Si [Fd-3m], Si-site Bi at a full 60° dislocation, Burgers vector 1/2⟨110⟩, line along ⟨110⟩, glide plane (111), core structure: glide set, with a 5/7 ring and its core atoms paired along the line, one defect per 15.4 Å of line
functional: r²SCAN
d_NN(Bi), bulk, q = +1: 2.62 Å
Löwdin charge of Bi in the bulk, charge state +1: 0.31 e

AsGa [F-43m], Bi substituting for As at the As core of an intrinsic (vacancy-type) Frank partial, Burgers vector 1/3⟨111⟩, line along ⟨110⟩, fault plane (111), lowest core structure found, one defect per 16.0 Å of line
functional: r²SCAN
d_NN(Bi), bulk, q = 0: 2.64 Å
Löwdin charge of Bi in the bulk, charge state 0: 0.20 e
defect-induced volume change upon relaxation in the bulk, charge 0: 15.7 Å³